Si$_{46}$N$_{32}$C$_{26}$H$_{28}$ model of a-SiCN:H at 21 at% H, reaction Si-N + H2O → Si-OH + H-N of one molecule with one Si-N bond, at one 1.79 Å bond picked as typical, with the attacked Si bonded to 3 N and 1 C, and the leaving N to 3 Si at angles of 116° and 120° to the bond, in the product by r2SCAN+rVV10 (remark: the glass is a bond-switching model; the attacked bond doesn't fully break) -> distance from the attacked Si to the leaving N 2.06 Å, distance from the attacked Si to the molecule's O 1.72 Å, distance from the molecule's O to the transferred H 3.27 Å, distance from the leaving N to the transferred H 1.06 Å
amorphous hydrogenated silicon nitride (SiN:H) with 20 atomic percent hydrogen (simulation cell Si$_{44}$N$_{62}$H$_{26}$), reaction Si-N + HF → Si-F + H-N of one molecule with one Si-N bond, in the pre-reaction complex at one representative 1.8 Å Si–N bond, attacked Si coordinated by 4 N, leaving N by 3 Si at 113° and 140° to that bond by r2SCAN+rVV10 (remark: the glass is a bond-switching model) -> distance from the attacked Si to the leaving N 1.80 Å, distance from the attacked Si to the molecule's F 3.65 Å, distance from the molecule's F to the transferred H 0.99 Å, distance from the leaving N to the transferred H 4.43 Å
silicon-rich amorphous SiN:H network in which H makes up 13% of the atoms (Si$_{52}$N$_{56}$H$_{16}$ cell), reaction Si-N + NH3 → Si-NH2 + H-N of one molecule with one Si-N bond, at one 1.78 Å bond picked as typical, with the attacked Si bonded to 3 N and 1 Si, and the leaving N to 3 Si at angles of 116° and 122° to the bond, with the molecule beside it, before it reacts by r2SCAN+rVV10 (remark: the glass is a bond-switching model) -> distance from the attacked Si to the leaving N 1.79 Å, distance from the attacked Si to the molecule's N 3.77 Å, distance from the molecule's N to the transferred H 1.02 Å, distance from the leaving N to the transferred H 4.11 Å
Si$_{36}$N$_{22}$C$_{28}$H$_{54}$ model of a-SiCN:H at 39 at% H, reaction Si-N + HCl → Si-Cl + H-N of one molecule with one Si-N bond, at one 1.77 Å bond picked for a low transition state, with the attacked Si bonded to 1 H, 1 N and 2 C, and the leaving N to 1 H and 2 Si at angles of 114° and 121° to the bond, with the molecule beside it, before it reacts by r2SCAN+rVV10 (remark: the glass is a bond-switching model) -> distance from the attacked Si to the leaving N 1.76 Å, distance from the attacked Si to the molecule's Cl 3.89 Å, distance from the molecule's Cl to the transferred H 1.31 Å, distance from the leaving N to the transferred H 3.44 Å
amorphous SiOCN containing 11 atomic percent hydrogen (modeled as Si$_{40}$O$_{40}$N$_{18}$C$_{10}$H$_{14}$), reaction Si-N + NH3 → Si-NH2 + H-N of one molecule with one Si-N bond, at one 1.77 Å bond picked as typical, with the attacked Si bonded to 1 O and 3 N, and the leaving N to 3 Si at angles of 119° and 122° to the bond, in the product by r2SCAN+rVV10 (remark: the glass is a bond-switching model) -> distance from the attacked Si to the leaving N 2.71 Å, distance from the attacked Si to the molecule's N 1.72 Å, distance from the molecule's N to the transferred H 3.32 Å, distance from the leaving N to the transferred H 1.02 Å
glassy Si$_2$N$_2$O, reaction Si-N + H2 → Si-H + H-N of one molecule with one Si-N bond, reactant geometry, molecule beside one Si–N bond (1.77 Å) picked for low saddle-point energy, attacked Si bound to 4 N, leaving N shared by 3 Si, angles of 120° and 132° with this bond by r2SCAN+rVV10 (remark: a learned potential made the glass) -> distance from the attacked Si to the leaving N 1.78 Å, distance from the attacked Si to the molecule's attacking H 4.00 Å, distance from the molecule's attacking H to the transferred H 0.74 Å, distance from the leaving N to the transferred H 2.53 Å
glassy Si$_3$N$_4$, reaction Si-N + H2S → Si-SH + H-N of one molecule with one Si-N bond, product state at one 1.78 Å bond chosen for a low-energy transition state, attacked Si bonded to 4 N, leaving N bonded to 3 Si at 116° and 125° to that bond by r2SCAN+rVV10 (remark: a learned potential made the glass; other bonds change too; the molecule splits at another bond first; the attacked bond doesn't fully break) -> distance from the attacked Si to the leaving N 2.13 Å, distance from the attacked Si to the molecule's S 2.28 Å, distance from the molecule's S to the transferred H 2.34 Å, distance from the leaving N to the transferred H 1.03 Å